DFT results

When a two-dimensional crystal of monoclinic Mo$_{4}$NbSSe$_{9}$ (space group Cm) (1-layer) is calculated with DFT-r2SCAN, the calculated band gap is 0.0 eV.

When GaBSi4P2 (space group I-4) is calculated with DFT-HSE06, the volume is 17 Å³/atom.

We ran DFT-r2SCAN on rhombohedral SnZnRh$_{4}$Sc$_{2}$ (space group R$\bar{3}$m) and found that its formation energy is -0.9 eV/atom.

We ran DFT-HSE06 on the point defect Fe$_\text{Te}$ in monoclinic tellurium dioxide (space group C2/c) (substituted fraction x = 1/8) (remark: doubtful: it includes the strain energy of another functional's geometry) and found that its substitution energy is 0.9 eV.